DFT results

uncovered (-111) face of HfO2 in the monoclinic phase, recoil ejection of Hf from the surface, Hf atom held by 6 Hf-O bonds to the surface, 0.91 Å below the outermost atom, recoil direction 50° from the outward normal with random open azimuth, 1.31 nm² cell, 0 K by r2SCAN molecular dynamics (remark: not checked against measurements; may be off, as the trajectory didn't conserve energy well; it probably has to squeeze past another atom) -> threshold recoil energy (at which the Hf leaves as HfO2) 36.9 eV